Computed values

Crystal & Symmetry & Case & Functional & Remark & Result & lab value \\
\hline
MnAgZnIn intermetallic & P4mm, no. 99 & -0.75% uniaxial strain parallel to [110] & PBEsol & doubtful: it relaxed to a cell whose proportions differ from the given one's by over 8% & cell volume per atom 16 Å^3/atom & - \\
In2Ga3BAs6 & Pmm2 & - & HISS & - & theoretical bandgap energy 1.0 eV & - \\
MnAu$_2$Ga intermetallic & Fm$\bar{3}$m, no. 225 & +2.4% uniaxial strain parallel to [110] & LDA & - & DOS near E$_F$ (about ±0.2 eV) 0.430 states/eV per atom; mean Fermi velocity ⟨v$_F$⟩ 7.238 10⁵ m/s; spin polarization around the Fermi energy -15.52 %; highest spin magnetic moment among all atomic sites 3.679 μ_B & - \\
WAl intermetallic & Fd$\bar{3}$m, no. 227 & - & r2SCAN & - & lowest optical-branch frequency at the BZ center (negative for an imaginary mode) 157.0 cm^-1; conduction-electron mean free path at 300 K 15.72 nm & - \\
TiTaNb$_2$ intermetallic & F$\bar{4}$3m, no. 216 & lattice parameters set to TiTaW$_2$ values & LDA & - & theoretical bandgap energy 0.0 eV & - \\
CsCuSe & Cmcm & - & MS-PBEl & - & formation energy per atom -0.7 eV atom⁻¹ & - \\
full-Heusler AlCo$_2$Cr & - & under biaxial strain of +1% in the (001) plane & r2SCAN & - & DOS near E$_F$ (about ±0.2 eV) 0.632 states/eV per atom; mean Fermi velocity ⟨v$_F$⟩ 2.036 10⁵ m/s; spin polarization around the Fermi energy 90.18 %; highest spin magnetic moment among all atomic sites 1.589 μ_B; E$_{strain}$ 2.035 meV/atom; average in-plane normal stress (+ tensile, − compressive) 2.790 GPa & - \\
In2BiPO8 & Immm & - & HSE06 & - & effective mass of electrons 0.20 m0 & - \\
Fe2AlGe & P4/mmm & - & MACE-MPA-0 (machine-learned potential) & - & cell volume per atom 12 Å^3/atom & - \\
FMgO$_4$PSr & C2/c, no. 15 & - & LDA & - & effective mass of electrons 0.46 m0 & - \\
CNTaZr & P6$_3$mc, no. 186 & - & MACE-MPA-0 (machine-learned potential) & - & lowest optical-branch frequency at the BZ center (negative for an imaginary mode) 54.40 cm^-1 & - \\
BeZn$_3$O$_4$ (beryllium zinc oxide) & I$\bar{4}$2m, no. 121 & - & HSE06 & - & theoretical bandgap energy 3.3 eV & - \\
NbTi3Sb2P2 & P3m1 & +1.5% uniaxial strain along [0001] & r2SCAN & - & cell volume per atom 18 Å^3/atom & - \\
Ba$_2$LaTaO$_6$ (barium lanthanum tantalum oxide) & C2/m, no. 12 & - & DD-RSH-CAM & - & theoretical bandgap energy 6.3 eV & - \\
Ca$_4$CdTe$_5$ (calcium cadmium telluride) & I4/mmm, no. 139 & - & PBEsol & doubtful & effective mass of electrons 0.17 m0 & - \\
CdSSeZn & P3m1, no. 156 & - & r2SCAN+D3(BJ) & - & cell volume per atom 24 Å^3/atom & - \\
SSe$_3$Sr$_4$ & R$\bar{3}$m, no. 166 & - & HSE06 & - & theoretical bandgap energy 3.1 eV & - \\
BaSnZnSb$_2$ (barium tin zinc antimonide) & Cmc2$_1$, no. 36 & under 2 GPa pressure & r2SCAN & - & longest Sn bond length in the first coordination shell 2.981 Å; volume strain ε$_V$ -5.119 % & - \\
In$_2$GaAl$_3$Sb$_6$ (indium gallium aluminum antimonide) & P31m, no. 157 & - & GW (G0W0 from PBEsol) & - & theoretical bandgap energy 0.9 eV & - \\
F$_2$NbS$_2$ & P$\bar{1}$, no. 2 & - & HSE06+D3(BJ) & - & cell volume per atom 16 Å^3/atom & - \\
MgAg2Al2 & C2/m & +3.6% biaxial strain in the (001) plane, other dimensions held & EAM (force field) & doubtful: it relaxed to a cell whose proportions differ from the given one's by over 8% & E$_{strain}$ 25.20 meV/atom; average in-plane normal stress (+ tensile, − compressive) 5.464 GPa & - \\
Ca2MgNBi & P4/mmm & - & LDA & doubtful: the cell and its end members may not have kept one structure & mixing energy relative to Ca$_3$NBi and Mg$_3$NBi in the Pm$\bar{3}$m structure -8.836 meV/atom & - \\
Sr$_2$Pt$_2$Al intermetallic & Immm, no. 71 & lattice parameters set to Sr$_2$Pt$_2$Sn values & r2SCAN & - & DOS near E$_F$ (about ±0.2 eV) 0.423 states/eV per atom; ħω_p (directional average) 4.097 eV; direction-averaged ρλ 20.26 10⁻¹⁶ Ω m² & - \\
Nb$_3$Ru intermetallic & Fm$\bar{3}$m, no. 225 & - & r2SCAN & - & B$_0$ 217 GPa & - \\
AsCNbTi & P$\bar{6}$m2, no. 187 & - & r2SCAN-L & - & DOS near E$_F$ (about ±0.2 eV) 0.286 states/eV per atom & - \\
ScRhZn$_2$Cd$_2$ intermetallic & Imm2, no. 44 & - & r2SCAN & - & formation energy per atom -0.3 eV atom⁻¹ & - \\
YScO3 & Pnma & - & r2SCAN+D3(BJ) & - & theoretical bandgap energy 5.1 eV & YScO3 (phase not stated): band gap = 5.8 eV (film, co-sputtered on Ge) \\
4H-CSi & P6$_3$mc, no. 186 & [0001], [1$\bar{1}$00] shear strain component = +1.5% & r2SCAN & - & E$_{strain}$ 1.248 meV/atom; τ 2.580 GPa & - \\
Mn$_3$Sn intermetallic & Fm$\bar{3}$m, no. 225 & - & HSE06 & not the ground state; without LO-TO splitting & highest Γ-point phonon frequency 190 cm^-1 & - \\
Mo2AlNi & Cmmm & - & HSE06 & doubtful: it includes the strain energy of another functional's geometry & formation energy per atom 0.0 eV atom⁻¹ & - \\
Sc$_3$In$_3$Ga$_2$N$_8$ (scandium indium gallium nitride) & P2/m, no. 10 & under biaxial strain of -2.4% in the (010) plane & DD-r2SCANH & - & theoretical bandgap energy 2.6 eV & - \\
Cd$_3$Zn$_4$Te$_7$ (cadmium zinc telluride) & R3m, no. 160 & - & mBEEF & doubtful: it includes the strain energy of another functional's geometry & formation energy per atom -0.5 eV atom⁻¹ & - \\